First-principles data

Within optB88-vdW//rev-vdW-DF2, the reaction Rh(acac)3* + O* → Rh(CH3C(O)CHC(CH2)O)(acac)2* + OH* on Rh(111) precovered with 5.1 O per nm² (1.57 nm² cell, acac: acetylacetonate) (remark: the same calculation in rev-vdW-DF2 missed its lab check on clean surfaces' barriers; the clean surface's cell may differ in width) is found to have an energy of the transition state less that on the clean surface, both relative to the gas of 1.58 eV.